{"compound": "MgNbRhZn", "space_group": "F-43m", "method": "r²SCAN", "plasma frequency [eV]": 0.94, "rms Fermi velocity ⟨v_F²⟩^(1/2) [×10⁵ m/s]": 2.16, "bulk resistivity × electron mean free path [×10⁻¹⁶ Ω m²]": 147}